Calculated properties

According to DFT-PBEsol, tetragonal Cs2I6Pd (I4/mmm) (under biaxial strain of +0.5% in the (001) plane) has a wavenumber of the lowest-lying optical phonon at the Brillouin zone centre (negative if imaginary) of 13.54 cm^-1.